AlN(10-10) with NH2 on every surface Al and H on every surface N, one per atom, reaction N-H* + AlBr3 → N-AlBr2* + HBr (first ligand exchange), in-plane supercell area 0.93 nm²; r2SCAN+rVV10 (remark: not checked against measurements); adsorption energy before reaction (negative if bound) -2.42 eV; energy change on going from the separated reactants to the separated products -1.08 eV; reaction energy at the most stable site found, from separated reactants to separated products -1.55 eV; ΔE_rxn from the separated reactants to the adsorbed products, prior to desorption -2.51 eV; desorption energy of the volatile product 1.44 eV
methylated a-SiO2 slab modeling SiOCH, bearing 2.8 Si-CH3 groups and 1.4 OH groups per nm², reaction C4H12NSi* + NH3 → C4H14N2Si + H* at a full inhibitor layer of bis(dimethylamino)dimethylsilane (bound by SiMe2(NMe2)2 + H* → SiC4H12N* + C2H7N; 0.7 per nm²), in-plane cell area 1.45 nm²; rev-vdW-DF2//r2SCAN+rVV10 (remark: r2SCAN+rVV10 missed its lab check on layers' densities and losses; one patch of a glass that a learned potential made; the slab may have a lower form); Ea from the adsorbed state 1.38 eV; transition-state energy referenced to the reactants at infinite separation 1.04 eV; reaction energy from the separated reactants to the adsorbed products 0.20 eV; ΔEr for non-interacting reactants going to non-interacting products 1.08 eV; ΔE_des (gaseous product) 0.88 eV
silicon carbide (space group F-43m), intrinsic stacking fault (ISF) on (111), 3% tensile strain normal to the plane, including the work done against the constant normal stress; LDA on r2SCAN geometries (remark: not checked against measurements); fault energy per unit area -25.3 mJ/m²
HfO2, polar orthorhombic phase (Pca21), σ = 0; r2SCAN+rVV10; crystal density 10.560 g/cm³; ω_eff of the polar phonons 312 cm⁻¹